First-principles data

At the PBEsol on HSE06 bands + spin-orbit coupling level, holes in the valence band of Li2TaNbO6 (R3, rhombohedral) (remark: The conductivity mass isn't shown to be converged with the carriers' mesh of wavevectors; Along at least one direction, the mobility isn't converged) shows a 300 K drift mobility of 6.3 cm²/(V s), a 300 K thermoelectric weighted mobility (μ_W) of 33 cm²/(V s), a diffusion constant at room temperature of 0.16 cm²/s, a transport relaxation time τ at room temperature of 9.6 fs, a transport effective mass at room temperature of 2.7 m_0 and a m*_DOS (all valleys, 300 K) of 3.0 m_0. At the PBEsol on HSE06 bands level, free carriers (electrons) in MgZn3Se4 (P-43m, cubic) shows a 300 K drift mobility of 570 cm²/(V s), a 300 K thermoelectric weighted mobility (μ_W) of 34 cm²/(V s), a diffusion constant at room temperature of 15 cm²/s, a transport relaxation time τ at room temperature of 52 fs, an acoustic-mode share of the electrical resistance to the nearest 5 per cent of 0.00 and a transport effective mass at room temperature of 0.16 m_0. According to PBEsol on HSE06 bands + spin-orbit coupling, free carriers (electrons) in Ga3AlP4 (P-43m, cubic) has a 300 K drift mobility of 270 cm²/(V s), a 300 K thermoelectric weighted mobility (μ_W) of 420 cm²/(V s), a diffusion constant at room temperature of 7.0 cm²/s, a transport relaxation time τ at room temperature of 64 fs, an acoustic-mode share of the electrical resistance to the nearest 5 per cent of 30 and a transport effective mass at room temperature of 0.41 m_0. At the PBEsol on HSE06 bands level, holes in the valence band of β-GaS (P63/mmc, hexagonal) shows a 300 K charge-carrier drift mobility parallel to the a-axis of 21 cm²/(V s) and a c-axis drift mobility (300 K) of 140 cm²/(V s).